Calculations on the gas-phase reaction ZnH(NMe2) → ZnH2 + MeN=CH2 with ωB97M-V//PBE0-D3(BJ) (remark: not checked against measurements) yield a 298 K reaction enthalpy of 102.5 kJ/mol, a Gibbs free energy of reaction at 298 K and 1 bar of 61 kJ/mol, a Gibbs free energy of reaction at 500 K and 1 bar of 33 kJ/mol and a Gibbs free energy of reaction at 700 K and 1 bar of 5 kJ/mol.
With r2SCAN+rVV10, we obtain for the reaction [C2H2N3]* + HfCl4 → Cl* + [C2H2N3]HfCl3 at a full inhibitor layer of 1,2,4-triazole (bound by triazole + OH* → C2H2N3* + H2O; 3.4 per nm²) on amorphous SiO2 with 4.1 OH per nm² (1.45 nm² cell) (remark: not checked against measurements; an unconfirmed saddle; one patch of a glass that a learned potential made; the slab has a lower form) a transition-state energy referenced to the reactants at infinite separation of 0.31 eV and an E_a from the adsorbed state of 1.90 eV.
Calculations on scission of chemisorbed RuH2(PF3)4 into adsorbed RuH2(PF3)3 and adsorbed PF3 on CsCl-type RuSi(110) with Ru/Si termination with RPBE//rev-vdW-DF2 (remark: the reactant is unbound in this method, so this means little) yield an energy barrier for the surface reaction from the adsorbed initial state of 0.25 eV.
Calculations on a shorted capacitor of polar (Pca21) ZrO2 (001) between Hf-ended HfN(111) electrodes (8 cation planes thick, rock-salt HfN strained to fit the film, abrupt single-domain model, polarization counted from cubic fluorite, at the interface that the polarization points toward) with r2SCAN+rVV10 (remark: not checked against measurements; the film reconstructed here) yield a 2D density of O(film)···Hf(electrode) close contacts of 22.5 per nm², a minimum d(O–Hf) across the interface (film O, electrode Hf) of 2.17 Å, an interatomic distance averaged over O(film)···Hf(electrode) contacts of 2.26 Å, a 2D density of Zr(film)···Hf(electrode) close contacts of 27.5 per nm², a minimum d(Zr–Hf) across the interface (film Zr, electrode Hf) of 3.00 Å and an interatomic distance averaged over Zr(film)···Hf(electrode) contacts of 3.44 Å.
With optB88-vdW//rev-vdW-DF2, we obtain for the reaction Ir(acac)(CO)2* → Ir(CH3C(O)CC(CH3)O)(CO)2* + H* on Ir(111) precovered with 5.6 CO per nm² (1.61 nm² cell, acac: acetylacetonate) (remark: this method puts whole depositions too far uphill) a surface reaction energy ΔE, each adsorbate in its own cell of -0.29 eV.
With rev-vdW-DF2, we obtain for the reaction Mo(PhMe)* → Mo(cyclo[C(CH2)CHCHCHCHCH])* + H* on Mo(110) a C–H distance in the transition state, breaking bond of 1.50 Å, a magnitude of the imaginary frequency at the transition state in the rigid-slab approximation of 1096 1/cm, a total net Bader charge of the adsorbed species in the TS geometry of -1.29 e and a ZPVE correction to the forward barrier height of -0.14 eV.
Calculations on a C atom (bonded to H and 2 C, and to Rh of the surface) of intact adsorbed acetylacetone (enol) on bare Rh(111) (coverage 1.01 per nm²) with RPBE ΔSCF on r2SCAN+rVV10 geometries (remark: its lab check passed, but had no case like this) yield a C 1s binding energy (referenced to the Fermi level, calibrated to one measured line) of 284.21 eV.
Calculations on polar o-HfO2 with 12.5% of the cations replaced by Ti ((111) film, biaxial strain ε = -2%, one quasi-random cation arrangement in a Hf28Ti4O64 cell) with r2SCAN+rVV10 yield an effective number of nearest neighbors of Ti of 6.4, a mean interatomic distance from Ti to its bonded neighbors of 2.019 Å, an effective number of nearest neighbors of Hf of 6.8, a mean interatomic distance from Hf to its bonded neighbors of 2.113 Å, an effective number of nearest neighbors of O of 3.4 and a mean interatomic distance from O to its bonded neighbors of 2.097 Å.